DFT results

compound	space group	theory	remark	energy of mixing from CaV2O6 and CaTa2O6 in the C2/m structure [meV/atom]
CaTaVO6	Cm	DFT (r2SCAN)	doubtful: the cell and its end members may not have kept one structure	15.15